Formula; Space group; Case; Theory; Result
Ta5Fe; Cmmm, #65; -; HISS; frequency of the lowest Γ-point optical mode (negative values denote imaginary frequencies) 106.1 cm⁻¹
In4As2NP; Cm; at 0.5 GPa; DFT-LDA; theoretical band gap 0.00 eV